compound	case	theory	remark	C 1s core-level binding energy (CLBE, from the surface's pre-adsorption vacuum level, aligned to one measured peak) [eV]
hydroxylated α-cristobalite SiO$_2$(101) (single silanols, 4.9 OH/nm²)	C atom (bonded to H, 2 C and Sc; C-C 1.42 Å, C-Sc 2.46 Å; one of 8 alike) of intact adsorbed Sc(MeCp)3, areal coverage of 0.61 per square nanometer	r2SCAN ΔSCF on r2SCAN+rVV10 geometries	its lab check passed, but had no case like this; partly dissociated, with a bond stretched by over 18%	289.15